Simulation summary

Crystal & Case & Method & Result \\
\hline
aqueous [Ru(OH)3(H2O)3]⁺ & octahedral, triplet & ωB97M-V/SMD//B3LYP-D4 with no outer waters & lowest Wiberg bond order from Ru to hydroxide 0.74; highest Wiberg bond order from Ru to hydroxide 0.82; Wiberg bond order from Ru to water 0.26 \\
[Ru(OH)4(H2O)2](aq) & octahedral, S = 1 & ωB97M-V/SMD//B3LYP-D4 with no outer waters & lowest Wiberg bond order from Ru to hydroxide 0.62; highest Wiberg bond order from Ru to hydroxide 0.72; lowest Wiberg bond order from Ru to water 0.23; highest Wiberg bond order from Ru to water 0.24 \\